the decomposition step of surface-bound cyclic C(CHC)CHCCHCHCH to cyclic C(CHC)CCCHCHCH plus adsorbed H on Ru(0001) was studied in harmonic transition-state theory on optB88-vdW//rev-vdW-DF2 (remark: the same calculation in rev-vdW-DF2 missed its lab check on barriers), where its log10 of the forward rate constant in s⁻¹ at 200 °C equals 6.0, its log10 of the forward rate constant in s⁻¹ at 300 °C equals 7.4, its log10 of the forward rate constant in s⁻¹ at 400 °C equals 8.4 and its base-10 logarithm of the per-site reverse rate constant in s⁻¹ at 300 °C and unit coverages equals 7.0.